First-principles data

Crystal; Symmetry; Case; Functional; Remark; Result
Heusler Pd2ZrIn; -; -; Meep, on r2SCAN; -; "wire-grid extinction ratio at 365 nm 35.7 dB; wire-grid transmittance at 365 nm 63 %"
B2 Fe5; Cmmm, #65; -; Meep, on r2SCAN; -; "wire-grid extinction ratio at 365 nm 30.0 dB; wire-grid transmittance at 365 nm 66 %"
Ir2 O1 Y6; C2/m, #12; -; Meep, on r2SCAN; -; "wire-grid extinction ratio at 365 nm 23.1 dB; wire-grid transmittance at 365 nm 65 %"
Al3 C5 Zr3; P63/mmc, #194; -; Meep, on r2SCAN; -; "wire-grid extinction ratio at 365 nm 22.6 dB; wire-grid transmittance at 365 nm 68 %"
Bi4 Ti5; I4/m, #87; gap: HSE06, wavelength: 365, period: 100, width: 30, height: 150; an index that was given by hand; with an index that was given by hand; "wire-grid extinction ratio at 365 nm 28.3 dB; wire-grid transmittance at 365 nm 67 %; film's refractive index n at 365 nm 2.18; film's extinction coefficient k at 365 nm 2.87"
Hg1 Pt2 Te3; P-3m1, #164; -; Meep, on r2SCAN+rVV10; -; "wire-grid extinction ratio at 365 nm 25.0 dB; wire-grid transmittance at 365 nm 66 %"
Ba2GdNbO6 double perovskite; I4/m, #87; -; Meep, on r2SCAN with the gap of HSE06; -; "wire-grid extinction ratio at 365 nm 0.0 dB; wire-grid transmittance at 365 nm 96 %"
Ag1 Hg1 Nd1; P-6m2, #187; -; Meep, on r2SCAN+rVV10; -; "wire-grid extinction ratio at 365 nm 20.0 dB; wire-grid transmittance at 365 nm 64 %"